## Sr3Rh2 in Cmmm
r2SCAN results
mean interband ε2 from 800 to 2500 nm: 19

## K₂NF₇ in P-1, triclinic
r2SCAN results
electron mass (at 4° from the normal to the ac plane): 41 m_e

## RbTlMnCl4 in P21/m
r²SCAN+U+rVV10 results
energy above hull: 59 meV/atom
density: 3.90 g/cm³
formation energy with spin-orbit coupling: -1.626 eV/atom

## Aurivillius-phase Bi₂W₂O₉ in Pbcn, orthorhombic
r2SCAN results
gap slope with pressure: -59.3 meV/GPa
theoretical gap slope with log volume: 4.04 eV
theoretical least direct gap slope with log volume: 3.58 eV
hydrostatic bulk modulus: 68.1 GPa

## Sr₂Cu₃Zn₅ in P-4m2, tetragonal
r2SCAN results
electrons per atom (filled shells, Cu 3d): 9.8
band centre from the Fermi level (filled shells, Cu 3d): -2.95 eV
electrons per atom (filled shells, Zn 3d): 10
band centre from the Fermi level (filled shells, Zn 3d): -7.41 eV

## C₄H₇K₃O₁₂P₂ in P-1, triclinic
r²SCAN+rVV10 results
mean Bader basin volume (K): 20.3 Å³
mean Bader basin volume (H): 4.4 Å³
mean Bader basin volume (C): 6.2 Å³
mean Bader basin volume (P): 2.9 Å³
mean Bader basin volume (O): 17.4 Å³

## BaCu₃Al₂ in Cmcm, orthorhombic
r2SCAN results
absorption of a small sphere in water (400 to 700 nm): 18 μm²/μm³
absorption of a small sphere in water (700 to 1350 nm): 6.3 μm²/μm³

## Mg₅PdAu₂ in Pbam, orthorhombic
r2SCAN results
bulk modulus: 75 GPa

## ThTi2O6 in C2/m
r2SCAN results
electron mass (along b): 1.4 m_e
electron mass (at 19° from the normal to the bc plane): 1.8 m_e
electron mass (at 19° from c): 40 m_e

## NaUGeO₅ in C2/c, monoclinic
r²SCAN+U results
mean electron effective mass: 3.80 m_e

## ZrIr2Zn in P4/mmm
r2SCAN results
states at the Fermi level: 0.40 per eV per atom

## K2CeI2Cl4 in C2/m
r²SCAN+rVV10 results
electrons per atom (filled shells, K 3p): 6.0
band centre from the valence band top (filled shells, K 3p): -12.22 eV
electrons per atom (filled shells, Ce 5d): 2.1
electrons per atom (filled shells, Ce 4f): 1.0
band centre from the valence band top (filled shells, Ce 4f): -0.97 eV
electrons per atom (filled shells, I 5p): 5.3

## NiMnCr2O6 in R3
r²SCAN+U results
magnetisation: 0.85 T

## (NH₄)₂S in Fm-3m, cubic
r²SCAN+rVV10 results
volume: 9.6 Å³/atom

## Sr₂Pt₆BAs in I4mm, tetragonal
r2SCAN results
electrons per atom (filled shells, As 4p): 3.6
band centre from the Fermi level (filled shells, As 4p): -5.36 eV

## Ca₂LaHfAs₄ in P2/m, monoclinic
r²SCAN+rVV10 results
remark: metallic, and in good metals electrons carry most of the heat
bulk over shear modulus: 1.99
longitudinal sound speed: 4.42 km/s
transverse sound speed: 2.43 km/s
mean sound speed: 2.71 km/s
Debye temperature: 275 K
minimum lattice thermal conductivity: 0.60 W/(m K)